First-principles data

BaBi2CsNb3O12 [R32] by r2SCAN meta-GGA → formation energy -2.47 eV per atom
Be13Sb [Fm-3c] by r2SCAN meta-GGA → formation energy 0.19 eV per atom
CoNi2Re [Cmcm] by r2SCAN meta-GGA → formation energy 0.11 eV per atom
Mg3PPd4 [P4/nmm] by r2SCAN meta-GGA → formation energy -0.57 eV per atom
Mo2Tc2C3 [C2/m] by r2SCAN meta-GGA → formation energy 0.15 eV per atom
Ge3SiO8 [P3121] by r2SCAN meta-GGA → formation energy -2.07 eV per atom
La4O19Pt6 [I23] by r2SCAN meta-GGA → formation energy -1.78 eV per atom
InSbSe [Pm] by r2SCAN+rVV10 → formation energy -0.41 eV per atom